Al1 B3 N4 (space group P-6m2), 6 GPa; GFN1-xTB (tight binding); average volume per atom 9.4 Å3/atom
C1 Ge1 Si2 (space group Pmn2_1); PBEsol; a-axis lattice constant 3.378 angstrom; lattice parameter b 7.177 angstrom; lattice parameter c 4.875 angstrom; ρ 3.957 g/cm³; average nearest-neighbor distance 2.020 angstrom; shortest bond length from C to its first coordination sphere 1.912 angstrom
molybdenum mononitride (space group P6_3/mmc), uniaxial strain ε = -3% along [0001]; PBE; avg. transverse strain εT 0.845 %
Zr7P4O8 (space group P-1); HSE06@PBE; calculated Eg (direct) 1.640 eV